Calculated properties

Calculations on a Ga atom (bonded to 5 O; 3.01 Å from the defect) at an O vacancy holding one H (charge -1; as H on metal; the missing O was bonded to 1 In and 2 Ga; nearest metals Ga at 1.5 Å, Zn at 1.6 Å, Zn at 2.3 Å, Ga at 2.5 Å and Ga at 3.0 Å) in amorphous form of InGaZnO4 with r2SCAN meta-GGA (remark: not checked against measurements; a learned potential made the glass; metals trap two of the electrons, and in HSE06 such forms are almost never as stable as charge +1; without the cell's charged background, about 0.2 eV higher per unit of positive charge; with the core hole its sign may differ) yield a ΔEB(Ga 1s, initial state) with respect to the pristine-film Ga average of 0.04 eV and a Ga 1s binding energy shift without final-state effects, relative to the same atom in the absence of the defect of -0.05 eV.